Simulation summary

Li2BiIO5 (P212121) was studied in r2SCAN, where its formation energy equals -1.28 eV per atom.

CoMo3S8 (P3m1) was studied in r2SCAN, where its formation energy equals -0.80 eV per atom.

Within r2SCAN+rVV10, ordered SrSn$_{0.5}$Ge$_{0.5}$ (Amm2, no. 38) is found to have a formation energy of -0.76 eV per atom.

In1 Sb1 Si1 Sn1 (P3, no. 143) was studied in r2SCAN+rVV10, where its formation energy equals -0.02 eV per atom.

BaCrMoTe4 (P-1) was studied in r2SCAN, where its formation energy equals -0.81 eV per atom.

SrScRhS4 (P21/m) was studied in r2SCAN, where its formation energy equals -1.65 eV per atom.

Within r2SCAN, Al2 O5 Ru1 (C2/c, no. 15) is found to have a formation energy of -2.44 eV per atom.

Bi2 Te3 (C2/m, no. 12) (NM calculation) was studied in r2SCAN+rVV10, where its formation energy equals -0.25 eV per atom. When Bi2 Te3 (R-3m) is measured, the formation enthalpy is -77.4 kJ/mol (298 K).

Within r2SCAN, Sc2MoN (P4/mmm) is found to have a formation energy of -1.07 eV per atom.

Within r2SCAN, B1 Ba2 Cu1 O5 (P2/m, no. 10) is found to have a formation energy of -2.38 eV per atom.

KV$_4$O$_8$(PO$_4$)·4H$_2$O (P2/c, no. 13) was studied in r2SCAN+U, where its formation energy equals -1.85 eV per atom.

Within HSEsol, In$_4$C$_4$PH$_{12}$ClF$_{12}$ (F-43m, no. 216) is found to have a formation energy of -1.36 eV per atom.

Ge1 Te6 Y2 Zr1 (P-1, no. 2) was studied in r2SCAN+rVV10, where its formation energy equals -1.14 eV per atom.

Ge3 Mo1 O6 (P-1, no. 2) was studied in r2SCAN+U, where its formation energy equals -1.71 eV per atom.

Within r2SCAN, Hf1 Nb2 O5 (I-4m2, no. 119) is found to have a formation energy of -2.97 eV per atom.

Within r2SCAN+rVV10, InTaF8 (P-3) is found to have a formation energy of -3.23 eV per atom.

LaGaWO6 (P21/m) was studied in r2SCAN, where its formation energy equals -2.72 eV per atom.

Within r2SCAN, O4 Os1 Y1 (P2/c, no. 13) is found to have a formation energy of -2.28 eV per atom.

Mn3 N3 Ti1 (P4/nmm, no. 129) was studied in r2SCAN, where its formation energy equals -0.92 eV per atom.

Co3 O14 Sb4 Zn1 (P6$_3$, no. 173) was studied in r2SCAN+U, where its formation energy equals -1.50 eV per atom.

Within r2SCAN+rVV10, C3 Sb1 Y2 (Pc, no. 7) is found to have a formation energy of -0.60 eV per atom.

Within r2SCAN, O5 W3 (Pnma, no. 62) is found to have a formation energy of -1.88 eV per atom.

Sb4 Ta3 (C2/m, no. 12) was studied in r2SCAN+rVV10, where its formation energy equals -0.18 eV per atom.

Within r2SCAN+rVV10, K3Hg(NO2)4(NO3) (Pnma) is found to have a formation energy of -0.81 eV per atom.

Within r2SCAN, MoFe3Au3ZnSn (P4mm) is found to have a formation energy of 0.01 eV per atom.

As5 Cu4 Y2 (I4/mmm, no. 139) (NM calculation) was studied in r2SCAN+rVV10, where its formation energy equals -0.68 eV per atom.

Ag2 O5 Si1 (P2$_1$, no. 4) was studied in r2SCAN, where its formation energy equals -1.16 eV per atom.

CrZn2 (P63/mmc) was studied in r2SCAN, where its formation energy equals -0.11 eV per atom.

Within r2SCAN, As4 La3 Li3 (I-43d, no. 220) is found to have a formation energy of -1.17 eV per atom.

Within r2SCAN, B2 Fe3 Ni1 (Fmm2, no. 42) is found to have a formation energy of -0.23 eV per atom.

Within r2SCAN+rVV10, Bi3 Gd1 O6 (P-1, no. 2) is found to have a formation energy of -1.95 eV per atom.

GeSiO4 (P-421m) was studied in r2SCAN, where its formation energy equals -2.33 eV per atom.